First-principles data

Within DFT-r2SCAN, Mg2PH [R-3m, no. 166] is found to have an electron mass m* in the basal (ab) plane of 0.42 m_e and an electron m* (∥ c) of 0.47 m_e.

Within DFT-r2SCAN, M-type LuTaO4 [C2/c, no. 15] is found to have a me* (6° from [001]) of 1.2 m_e, a CB effective mass me* at 6° from the a* direction of 2.1 m_e and an electron effective mass along [010] of 2.2 m_e.

Within r2SCAN+rVV10, ordered Rb0.4Na0.6I [C2/m, no. 12] is found to have an electron effective mass along [010] of 0.32 m_e, an effective mass of electrons at an angle of 5° to the crystallographic a axis of 0.33 m_e and an effective mass of electrons at an angle of 5° to the normal of the ab plane of 0.34 m_e.

Within r2SCAN+rVV10, C2H2Cl2N2PbS2 [P212121] is found to have an electron m* (∥ c) of 3.4 m_e, an electron effective mass along [010] of 8.6 m_e and a me* along a of 9.9 m_e.

CuInIBr3 [P1, no. 1] was studied in r2SCAN+rVV10, where its electron effective mass me* at 2° to [110] equals 0.34 m_e, its electron effective mass me* at 20° to [1−10] equals 0.45 m_e and its electron effective mass me* at 16° to [01−1] equals 0.48 m_e.

CsK2BO3 [Pmmn, no. 59] was studied in DFT-r2SCAN, where its electron effective mass along [010] equals 0.40 m_e, its electron m* (∥ c) equals 0.51 m_e and its me* along a equals 0.54 m_e.

RbICl2 [R-3m] was studied in r2SCAN+rVV10, where its electron mass m* in the basal (ab) plane equals 2.5 m_e and its electron m* (∥ c) equals 0.57 m_e.

Ba2BeSb2 [Ibam, no. 72] was studied in r2SCAN+rVV10, where its electron m* (∥ c) equals 0.20 m_e, its electron effective mass along [010] equals 0.89 m_e and its me* along a equals 1.1 m_e.

RbBaCl3 [R3c] was studied in r2SCAN+rVV10, where its electron mass m* in the basal (ab) plane equals 0.50 m_e and its electron m* (∥ c) equals 0.48 m_e.

AlPaGeO6 [P-31c, no. 163] was studied in DFT-r2SCAN, where its electron mass m* in the basal (ab) plane equals 20 m_e and its electron m* (∥ c) equals 20 m_e.

Li4GeSe4 [Cmcm, no. 63] was studied in DFT-r2SCAN, where its electron m* (∥ c) equals 0.39 m_e, its me* along a equals 0.55 m_e and its electron effective mass along [010] equals 3.8 m_e.

Within r2SCAN+rVV10, RbK2YCl6 [R3] is found to have an electron mass m* in the basal (ab) plane of 12 m_e and an electron m* (∥ c) of 12 m_e.

Within r2SCAN+rVV10, K2Sn3Br8 [C2/m] is found to have an electron effective mass along [010] of 0.36 m_e, a me* (2° from [001]) of 0.56 m_e and a CB effective mass me* at 2° from the a* direction of 1.3 m_e.

Within DFT-r2SCAN, alpha-AlH3 is found to have an electron mass m* in the basal (ab) plane of 0.45 m_e and an electron m* (∥ c) of 0.23 m_e.

Within r2SCAN+rVV10, Rb4OTe [Cmcm, no. 63] is found to have an electron effective mass along [010] of 0.31 m_e, an electron m* (∥ c) of 0.31 m_e and a me* along a of 0.35 m_e.

Within r2SCAN+rVV10, ZrI2 [Pmn21] is found to have a me* along a of 0.44 m_e and an electron effective mass along [010] of 2.0 m_e.

K2CuVS4 [Fddd, no. 70] was studied in r2SCAN+rVV10, where its me* along a equals 1.8 m_e, its electron effective mass along [010] equals 2.4 m_e and its electron m* (∥ c) equals 16 m_e.

Within DFT-r2SCAN, K2NaPu3O12 [R-3m] is found to have an electron mass m* in the basal (ab) plane of 1.6 m_e.

Within DFT-r2SCAN, Ga3AsS3 [Cm, no. 8] is found to have an electron effective mass along [010] of 0.16 m_e, an electron m* (∥ c) of 0.17 m_e and a conduction-band effective mass along the bc-plane normal of 0.39 m_e.

Within r2SCAN+rVV10, Rb3LaNp2Te6 [C2/m] is found to have a me* along a of 0.39 m_e, an electron effective mass along [010] of 0.66 m_e and a me* (⊥ ab) of 0.78 m_e.

Within r2SCAN+rVV10, YScS2Br2 [Pmm2] is found to have a me* along a of 1.3 m_e, an electron effective mass along [010] of 1.4 m_e and an electron m* (∥ c) of 3.4 m_e.

Within DFT-r2SCAN, Ba2MgSi2O7 [C2/c] is found to have an electron effective mass along [010] of 0.42 m_e, a me* (14° from [001]) of 0.49 m_e and a CB effective mass me* at 14° from the a* direction of 0.52 m_e.

W2MoSe2S4 [P3m1] was studied in r2SCAN+rVV10, where its electron mass m* in the basal (ab) plane equals 0.31 m_e and its electron m* (∥ c) equals 15 m_e.

ZnInAlSe4 [I-4, no. 82] was studied in r2SCAN+rVV10, where its electron mass m* in the basal (ab) plane equals 0.17 m_e and its electron m* (∥ c) equals 0.29 m_e.

Within r2SCAN+rVV10, Rb4AuICl2 [P2/m] is found to have an electron effective mass along [010] of 0.52 m_e, an electron effective mass me* at 11° to [101] of 0.94 m_e and an electron effective mass me* at 11° to [10−1] of 1.1 m_e.

Li2Mn3TeO8 [C2/c, no. 15] was studied in r2SCAN+U, where its effective mass of electrons at an angle of 5° to the crystallographic a axis equals 3.1 m_e, its electron effective mass along [010] equals 7.4 m_e and its effective mass of electrons at an angle of 5° to the normal of the ab plane equals 19 m_e.

Within r2SCAN+U, RaNiAtO6 [C2, no. 5] is found to have an electron effective mass me* at 22° to [101] of 1.6 m_e, an electron effective mass along [010] of 3.9 m_e and an electron effective mass me* at 15° to [10−1] of 7.5 m_e.

Rb4Nd3SmSe8 [R-3m, no. 166] was studied in r2SCAN+rVV10, where its electron mass m* in the basal (ab) plane equals 0.51 m_e and its electron m* (∥ c) equals 0.74 m_e.

Within r2SCAN+rVV10, C7H6N4NiS2 [P21/c, no. 14] is found to have an electron effective mass along [010] of 13 m_e.

Na3NiH5 [Cmcm] was studied in DFT-r2SCAN, where its electron effective mass along [010] equals 0.50 m_e, its electron m* (∥ c) equals 0.50 m_e and its me* along a equals 0.89 m_e.

Rb4ZnSb2 [R-3m, no. 166] was studied in r2SCAN+rVV10, where its electron mass m* in the basal (ab) plane equals 0.28 m_e and its electron m* (∥ c) equals 0.24 m_e.

KCeTe4 [P4/nbm, no. 125] was studied in r2SCAN+rVV10, where its electron mass m* in the basal (ab) plane equals 1.1 m_e and its electron m* (∥ c) equals 37 m_e.